Calculated properties

crystal & symmetry & system & theory & substitutional energy [eV] \\
\hline
Fe$_5$Co$_3$ & R-3m & ruthenium-on-iron substitution (Ru$_{\mathrm{Fe}}$) (next to 5 Co and 3 Fe), sublattice concentration 1/20 & r²SCAN & 0.59 \\